First-principles data

Compound  Space group  Case  Functional  Remark  Formation energy [eV]
Ga$_{7}$P$_{4}$Sb$_{3}$  Cm, #8  neutral antimony vacancy (V$_{Sb}$) (site 2 of 3), 42-atom supercell, referenced to the pure elements  DFT-HSE06  doubtful: it includes the strain energy of another functional's geometry  2.60